DFT-r2SCAN run on Fe6TiZrSc (space group I-4m2) finished: formation energy per atom = -0.21 eV/atom
DFT-r2SCAN run on Cu4ZrO4 (space group P21/c) finished: formation energy per atom = -1.53 eV/atom
r2SCAN+rVV10 run on Sn7GaNa (space group P3_1) finished: formation energy per atom = -0.06 eV/atom
DFT-r2SCAN run on BaAlSn3 (space group Cm) finished: formation energy per atom = -0.39 eV/atom